When the (010) surface of Ca2AuGe2 (C2/m, #12) (8.9 Å thick film) is calculated with r²SCAN, the N(E) within ~0.2 eV of EF is 0.361 states/eV per atom.
When aluminum substituting for gallium (Al_Ga) in TlGaF6 (R-3, #148) (1 of 4 replaced) is calculated with GGA-PBEsol, the energy of substitution is -3.59 eV.
We ran r²SCAN+D3(BJ) on a neutral tellurium vacancy defect (Vac_Te) (site 3 of 3) in Hf2TiSe3Te3 (P3m1, #156) (36-atom host supercell, chemical potentials taken from the elemental phases) and found that its formation energy E_f is 2.79 eV.
When BaAgAsTe3 (P2_1/m, #11) is calculated with r²SCAN+SOC (remark: doubtful: it includes the strain energy of another functional's geometry), the formation energy per atom is -0.68 eV atom⁻¹.
We ran GW (G₀W₀@r²SCAN) on RbSrCl2Br (P4/mbm, #127) and found that its theoretical Eg is 7.24 eV.
We ran HSE on BaMnP2O7 (P-1) and found that its highest spin magnetic moment among all atomic sites is 4.608 μB.
When TiFeH (Pmma, #51) is calculated with r²SCAN, the Poisson's ratio νH in the Hill approximation is 0.298, the speed of sound (longitudinal, polycrystalline) is 7.160 km s⁻¹, the polycrystalline shear wave velocity is 3.839 km s⁻¹ and the Debye temperature from elastic constants is 608.3 K.
We ran GGA-PBEsol on the (010) surface of MgHg2Te3 (Cc, #9) (13.7 Å thick film) and found that its conduction band minimum below the vacuum level is 4.27 eV.
When a neutral oxygen vacancy defect (Vac_O) (next to 1 Al and 1 Zr) in Sr3ZrAl2O9 (P-3m1, #164) (45-atom host supercell, chemical potentials taken from the elemental phases) is calculated with GGA-PBEsol, the formation energy E_f is 0.18 eV.
We ran PET-OMat-S (machine-learned potential) on ordered Cd0.75Hg0.25S (Amm2, #38) and found that its volume per atom is 26.3 Å³ per atom.
We ran r²SCAN on HfN (P6_3/mmc, #194) and found that its N(E) within ~0.4 eV of EF is 0.236 states/eV per atom.
When the (11-20) surface of MgCd3S3Se (P3m1, #156) (6.2 Å thick film) is calculated with HSE, the surface energy γ is 0.41 J/m^2.
When the (10-10) surface of Ba2Pd6SiAs (R-3m) (7.7 Å film) is calculated with r²SCAN, the surface energy γ is 1.02 J/m^2.
We ran DFT-LDA on bismuth substituting for tin (Bi_Sn) in Sc5Sn3 (P6_3/mcm, #193) (1 of 12 replaced) and found that its N(E) within ~0.4 eV of EF is 0.833 states/eV per atom.
When indium substituting for germanium (In_Ge) in Sr2Ir2GaGe (P4mm, #99) (1 of 4 replaced) is calculated with HSE03, the N(E) within ~0.4 eV of EF is 0.400 states/eV per atom.
We ran r²SCAN on Lu3Te2SeH3 (R32, #155) and found that its theoretical Eg is 1.93 eV.
We ran HISS on the (11-20) surface of InAl3PAs3 (P3m1, #156) (10.1 Å thick film) and found that its ionization potential (IP) is 5.90 eV.
When a (010) film of BeZnS2 (about 12 Å thick ({10-10} on the underlying hexagonal axes)) is calculated with MS-PBEl, the conduction band minimum below the vacuum level is 2.50 eV.
When the (100) surface of Fr2TaOCl5 (I4mm, #107) (3.5 Å thick film) is calculated with GGA-PBEsol, the surface energy γ is 0.11 J/m^2.
When the (11-20) surface of CaVB4 (P6/mmm, #191) (7.6 Å thick film) is calculated with BEEF-vdW (remark: doubtful: it includes the strain energy of another functional's geometry), the surface energy γ is 2.25 J/m^2.
We ran HSE on tantalum substituting for hafnium (Ta_Hf) in HfPdSi (Pnma, #62) (1 of 16 replaced) and found that its theoretical electronic gap between occupied and empty levels is 0.000 eV.
When germanium substituting for cobalt (Ge_Co) in full-Heusler Co2FeAl (1 of 16 replaced) is calculated with r²SCAN, the unit cell dimension a is 5.697 angstrom, the average nearest-neighbor distance at the 8-coordinate dopant site is 2.538 angstrom and the change in average atomic volume is 2.019 %.
We ran rev-vdW-DF2 on a (010)-oriented film of Cu2SiS3 (~11 Å thick, indexed on the ordered crystal's axes) and found that its ionization potential (IP) is 4.84 eV.
When WAu3 (Fm-3m, #225) is calculated with r²SCAN, the calculated density is 18.96 g/cm3, the nearest-neighbor distance averaged over all atoms is 2.804 angstrom, the unit cell dimension a is 6.475 angstrom, the mean nearest-neighbour (NN) distance of tungsten for a coordination number of 8 is 2.804 angstrom and the mean nearest-neighbour (NN) distance of gold for a coordination number of 8 is 2.804 angstrom.
When LaPTe (Pnma, #62) is calculated with SevenNet-l3i5 (machine-learned potential) (remark: without LO-TO splitting), the highest Γ-point phonon frequency is 261 cm⁻¹.
When the (010) surface of Ga2Al3As4Sb (Imm2, #44) (8.2 Å thick film) is calculated with r²SCAN, the surface energy γ is 0.74 J/m^2.
When the (100) surface of PuOBr (P4/nmm) (8.1 Å film) is calculated with r²SCAN (remark: doubtful), the vacuum work function is 3.20 eV.
We ran HSE06+D3(BJ) on an atomically thin sheet of TiHfTaSe6 (Cm, #8) (2-layer-thick film) (remark: doubtful) and found that its vacuum work function is 5.04 eV.
When neutral antisite cobalt on the tungsten sublattice (Co_W) in WCo2Ni (I-4m2, #119) (36-atom host supercell, chemical potentials taken from the elemental phases) is calculated with r²SCAN, the formation energy E_f is -0.09 eV.
When a neutral carbon vacancy defect (Vac_C) (site 3 of 3) in Ti5TaC5 (P-1, #2) (33-atom host supercell, chemical potentials taken from the elemental phases) is calculated with SevenNet-0 (machine-learned potential), the formation energy E_f is 1.43 eV.
When Si substituting for Ga (next to 2 Ga, 6 Zn and 4 Zr) in Zr2Zn3Ga3 (Pmmm) (1 in 12) is calculated with PET-MAD-S 1.6 (machine-learned potential), the energy of substitution is 0.12 eV.
When neutral antisite titanium on the copper sublattice (Ti_Cu) in Ti4MnCu (P4/mmm, #123) (24-site supercell) is calculated with r²SCAN (remark: doubtful: the cells may be in different spin or electronic states, so their differences needn't come from the stated change), the N(E) within ~0.4 eV of EF is 1.154 states/eV per atom and the total spin magnetic moment of the cell is 0.176 μB.